Simulation summary

With r²SCAN+rVV10 with HSE06 band edges, we obtain for an I_Te center in Cu3TaTe4 (space group P-43m, #215) (remark: further charges may be stable) a unpaired electrons (charge +1) of 0.00 and a unpaired electrons (charge 0) of 1.

Calculations on Mo on Al's site in Al2MoO6 (space group P42/mnm) with r²SCAN with HSE06 band edges (remark: further charges may be stable; Its formation energy is below zero at every Fermi level, so either the crystal takes up this defect in bulk, or a competing phase that would limit it isn't listed) yield a unpaired electrons (charge +3) of 0.00, a unpaired electrons (charge +2) of 1 and a unpaired electrons (charge +1) of 0.00.

With r²SCAN+rVV10 with HSE06 band edges, we obtain for a Te_i center in HgCdTe2 (space group P3m1, #156) a unpaired electrons (charge +2) of 0.00, a unpaired electrons (charge +1) of 1 and a unpaired electrons (charge 0) of 0.00.

Calculations on a V_Ba center in Ba3Al3As5 (space group R-3c, #167) (12c site (0, 0, 0.1)) with r²SCAN+rVV10 with HSE06 band edges yield a unpaired electrons (charge 0) of 0.00, a unpaired electrons (charge -1) of 1 and a unpaired electrons (charge -2) of 0.00.

Calculations on an Al_Mg center in MgCrO4 (space group Cmcm, #63) with r²SCAN with HSE06 band edges (remark: further charges may be stable) yield a unpaired electrons (charge +1) of 0.00 and a unpaired electrons (charge 0) of 1.

Calculations on a Sc_Si center in β-SiC with r²SCAN with HSE06 band edges (remark: further charges may be stable) yield a unpaired electrons (charge 0) of 1 and a unpaired electrons (charge -1) of 0.00.

Calculations on C on O's site in TeO3 (space group R-3c) with r²SCAN with HSE06 band edges (remark: further charges may be stable) yield a unpaired electrons (charge +4) of 0.00, a unpaired electrons (charge +3) of 1, a unpaired electrons (charge +2) of 0.00, a unpaired electrons (charge +1) of 1 and a unpaired electrons (charge 0) of 0.00.

With r²SCAN+rVV10 with HSE06 band edges, we obtain for a Ru_W center in 2H-WSe2 a unpaired electrons (charge +2) of 0.00, a unpaired electrons (charge +1) of 1, a unpaired electrons (charge 0) of 0.00 and a unpaired electrons (charge -1) of 1.

With r²SCAN+rVV10 with HSE06 band edges, we obtain for a Sn_Sb center in Ca5Al2Sb6 (space group Pbam, #55) (Wyck. 4h, x/a = 0.02, y/b = 0.4, z/c = 0.5) a unpaired electrons (charge 0) of 1 and a unpaired electrons (charge -1) of 0.00.

With r²SCAN+rVV10 with HSE06 band edges, we obtain for a Si_N center in C4H6AgN3 (space group I-42d, #122) (16e site (0.12, 0.72, 0.23)) a unpaired electrons (charge +1) of 0.00, a unpaired electrons (charge 0) of 1 and a unpaired electrons (charge -1) of 0.00.

With r²SCAN with HSE06 band edges, we obtain for a Si_As center in Ca2BiO2(AsO4) (space group Cmc21, #36) (remark: further charges may be stable) a unpaired electrons (charge 0) of 1 and a unpaired electrons (charge -1) of 0.00.

Calculations on a W_i center in monoclinic ZrO2 (space group P21/c, #14) with r²SCAN with HSE06 band edges (remark: further charges may be stable) yield a unpaired electrons (charge +6) of 0.00, a unpaired electrons (charge +5) of 1, a unpaired electrons (charge +4) of 0.00, a unpaired electrons (charge +3) of 1, a unpaired electrons (charge +2) of 0.00 and a unpaired electrons (charge +1) of 1.

Calculations on an In_i center in chalcopyrite AgInTe2 with r²SCAN+rVV10 with HSE06 band edges yield a unpaired electrons (charge +2) of 1 and a unpaired electrons (charge +1) of 0.00.

Calculations on a vanadium interstitial in ZnV2O6 (space group Pbcn, #60) with r²SCAN with HSE06 band edges (remark: further charges may be stable) yield a unpaired electrons (charge +5) of 0.00, a unpaired electrons (charge +4) of 1, a unpaired electrons (charge +2) of 3, a unpaired electrons (charge 0) of 5 and a unpaired electrons (charge -1) of 4.

Calculations on a Li_Sr center in Sr3ScP3 (space group P21/c, #14) (4e site (0.31, 0.74, 0.79)) with r²SCAN+rVV10 with HSE06 band edges yield a unpaired electrons (charge +3) of 0.00, a unpaired electrons (charge 0) of 1 and a unpaired electrons (charge -1) of 0.00.

With r²SCAN with HSE06 band edges, we obtain for a N_Se center in RuSe2 (space group Pa-3, #205) (remark: further charges may be stable) a unpaired electrons (charge +3) of 0.00, a unpaired electrons (charge +2) of 1, a unpaired electrons (charge +1) of 0.00 and a unpaired electrons (charge -1) of 0.00.

Calculations on an As_Se center in Ge4Se9 (space group Pca21, #29) (Wyck. 4a, frac. coords. 0.15 0.3 0.09) with r²SCAN+rVV10 with HSE06 band edges yield a unpaired electrons (charge +1) of 0.00, a unpaired electrons (charge 0) of 1 and a unpaired electrons (charge -1) of 0.00.

Calculations on F on S's site in CoSbS (space group Pbca) with r²SCAN with HSE06 band edges yield a unpaired electrons (charge +1) of 0.00, a unpaired electrons (charge 0) of 1 and a unpaired electrons (charge -1) of 2.

Calculations on Al on Sc's site in ScAlN2 (space group Pmc21) with r²SCAN with HSE06 band edges (remark: Its formation energy is below zero at every Fermi level, so either the crystal takes up this defect in bulk, or a competing phase that would limit it isn't listed) yield a unpaired electrons (charge +1) of 1 and a unpaired electrons (charge 0) of 0.00.

Calculations on a Ba_K center in KAgO (space group I4/mmm, #139) with r²SCAN with HSE06 band edges (remark: further charges may be stable) yield a unpaired electrons (charge +1) of 0.00 and a unpaired electrons (charge 0) of 1.

Calculations on N on O's site in Pb2O3 (space group R-3) with r²SCAN+rVV10 with HSE06 band edges (remark: further charges may be stable) yield a unpaired electrons (charge +2) of 1, a unpaired electrons (charge +1) of 0.00, a unpaired electrons (charge 0) of 1 and a unpaired electrons (charge -1) of 0.00.

Calculations on a F_O center in Ca2Zr3O8 (space group C2/m, #12) (Wyckoff position 4i (0.4, 0, 0.57)) with r²SCAN with HSE06 band edges (remark: further charges may be stable) yield a unpaired electrons (charge +1) of 0.00 and a unpaired electrons (charge 0) of 1.

Calculations on a Si_Al center in ScAl7N8 (space group Cm, #8) (site multiplicity 4, Wyckoff letter b, coordinates 0.25, 0.25, 0.5) with r²SCAN with HSE06 band edges (remark: further charges may be stable) yield a unpaired electrons (charge +1) of 0.00 and a unpaired electrons (charge 0) of 1.

With r²SCAN with HSE06 band edges, we obtain for a Mo_Sr center in scheelite-type SrMoO4 (space group I41/a, #88) a unpaired electrons (charge -2) of 2.